MACE-MPA-0 (machine-learned potential) predicts that FeCoPt4Ni2 (I4/mmm) has an elastic constant C44 of 112.2 GPa, a Poisson's ratio (Hill average) of 0.318, a longitudinal speed of sound in a polycrystal of 4.628 km/s, a transverse speed of sound in a polycrystal of 2.389 km/s and an elastic Debye temperature of 333.2 K.
As measured, AlN (P63mc) has a longitudinal speed of sound of 11 km/s and a Debye temperature of 950 K. As measured, AlN (hexagonal, P63mc) has a Poisson's ratio of 0.25 (ceramic) and a Knoop hardness of 1230 kgf/mm² (load 1 kgf). As measured, AlN (wurtzite, P63mc) has a transverse speed of sound of 6333 m/s. PET-MAD-S 1.6 (machine-learned potential) predicts that AlN (P42/mnm) has an elastic constant C44 of 108.2 GPa, a Poisson's ratio (Hill average) of 0.263, a Vickers hardness (empirical estimate) of 15.64 GPa, a longitudinal speed of sound in a polycrystal of 10.13 km/s, a transverse speed of sound in a polycrystal of 5.740 km/s and an elastic Debye temperature of 859.1 K.
PBEsol gives AlGe2Sb (I-42d, #122) an elastic constant C44 of 41.73 GPa, a highest zone-centre vibration of the computed cell of 361.3 cm⁻¹, a Poisson's ratio (Hill average) of 0.256, a Vickers hardness (empirical estimate) of 4.981 GPa, a longitudinal speed of sound in a polycrystal of 4.654 km/s and a transverse speed of sound in a polycrystal of 2.665 km/s.
PBEsol predicts that MgCuAs (P63mc, #186) has an elastic constant C44 of 40.35 GPa, a Poisson's ratio (Hill average) of 0.337, a longitudinal speed of sound in a polycrystal of 4.806 km/s, a transverse speed of sound in a polycrystal of 2.384 km/s and an elastic Debye temperature of 315.3 K.
PET-MAD-S 1.6 (machine-learned potential) gives BaLa2Se3 (P-3m1, #164) an elastic constant C44 of 44.50 GPa, a Poisson's ratio (Hill average) of 0.289, a longitudinal speed of sound in a polycrystal of 4.171 km/s, a transverse speed of sound in a polycrystal of 2.273 km/s and an elastic Debye temperature of 241.3 K.
EAM (force field) predicts that Co2Pd2Ni (R3m) has an elastic constant C44 of 50.12 GPa, a Poisson's ratio (Hill average) of 0.349, a longitudinal speed of sound in a polycrystal of 4.933 km/s, a transverse speed of sound in a polycrystal of 2.374 km/s and an elastic Debye temperature of 339.6 K.
PET-OMat-S (machine-learned potential) predicts that ZnIn2S4 (P-42m, #111) has an elastic constant C44 of 31.04 GPa, a highest zone-centre vibration of the computed cell of 313.1 cm⁻¹, a Poisson's ratio (Hill average) of 0.272, a longitudinal speed of sound in a polycrystal of 4.154 km/s, a transverse speed of sound in a polycrystal of 2.326 km/s and an elastic Debye temperature of 264.5 K.
PET-OMAD-S (machine-learned potential) predicts that Hf4GaAsN2 (P-6m2, #187) has an elastic constant C44 of 124.5 GPa, a Poisson's ratio (Hill average) of 0.260, a longitudinal speed of sound in a polycrystal of 4.809 km/s, a transverse speed of sound in a polycrystal of 2.740 km/s and an elastic Debye temperature of 366.8 K.
In the lab, InAs (F-43m) shows a Poisson's ratio of 0.3, a longitudinal speed of sound of 4.35 km/s, a transverse speed of sound of 2.35 km/s and a Debye temperature of 249 K (bulk value). PET-OMat-S (machine-learned potential) predicts that wurtzite InAs has an elastic constant C44 of 21.41 GPa, a Poisson's ratio (Hill average) of 0.277, a longitudinal speed of sound in a polycrystal of 3.899 km/s, a transverse speed of sound in a polycrystal of 2.167 km/s and an elastic Debye temperature of 232.0 K.
PBEsol predicts that LiHg2GaTe4 (I-42m) has an elastic constant C44 of 18.89 GPa, a Poisson's ratio (Hill average) of 0.333, a longitudinal speed of sound in a polycrystal of 2.854 km/s, a transverse speed of sound in a polycrystal of 1.430 km/s and an elastic Debye temperature of 150.5 K.
MACE-MPA-0 (machine-learned potential) predicts that Co2Ga2Ge (P-3m1, #164) has an elastic constant C44 of 66.80 GPa, a Poisson's ratio (Hill average) of 0.293, a longitudinal speed of sound in a polycrystal of 5.296 km/s, a transverse speed of sound in a polycrystal of 2.863 km/s and an elastic Debye temperature of 397.3 K.
PET-OMat-S (machine-learned potential) predicts that Ti4MoCo3 (P4/mmm, #123) has an elastic constant C44 of 47.61 GPa, a Poisson's ratio (Hill average) of 0.353, a longitudinal speed of sound in a polycrystal of 5.764 km/s, a transverse speed of sound in a polycrystal of 2.747 km/s and an elastic Debye temperature of 382.9 K.